Formula, Case, Functional, Ga 4s share of the extra electron's orbital in the relaxed anion [%], Ga 4p share of the extra electron's orbital in the relaxed anion [%], Cl 3p share of the extra electron's orbital in the relaxed anion [%], N 2p share of the extra electron's orbital in the relaxed anion [%], Share of the extra electron's orbital in the relaxed anion that lies outside the free atoms' occupied shells [%], Root-mean-square radius of the extra electron's orbital in the relaxed anion [Å]
gaseous GaCl2(iPr-amd), "name: dichloro(N,N'-diisopropylacetamidinato)gallium", ωB97M-V//ωB97X-D3(BJ), 35, 24, 20, 10, 5, 2.1